Simulation summary

[LAK on r2SCAN geometries] indium gallium oxide (amorphous, 1 In per 1 Ga), Ga atom (bonded to 4 O; 3.83 Å from the defect) at an O vacancy holding one H (charge +1; as H on metal; the missing O was bonded to 1 In and 2 Ga; nearest metals Ga at 1.9 Å, In at 2.3 Å, Ga at 2.8 Å, In at 3.5 Å and In at 3.6 Å) (remark: such values missed their lab check; a learned potential made the glass): quadrupole coupling C_Q of ⁷¹Ga = 22.4 MHz